With PBE, we obtain for hexagonal Li2Ni3NbO8 [P6_3mc] (biaxially strained by -4.5% in the (0001) plane) a length of lattice vector a of 5.558 Å, a c-axis lattice parameter of 9.930 Å, a crystallographic density Dx of 5.136 g/cm³, an average nearest-neighbour interatomic distance of 1.856 Å, a shortest Ni–neighbor distance in the first coordination shell of 1.845 Å and a d_max from Ni to its first coordination shell of 2.025 Å.
With PBE, we obtain for TaMn4Al8 [I4/mmm] a cell volume per atom of 13.9 Å³ per atom.
Calculations on monoclinic In2GaAlP4 [Pm] with PBE+D3 (remark: doubtful: it includes the strain energy of another functional's geometry) yield a formation energy from the elements of -0.70 eV atom⁻¹.
Calculations on orthorhombic ZrNbTi2Si4 [Cmmm] with PBEsol yield a formation energy from the elements of -0.56 eV atom⁻¹.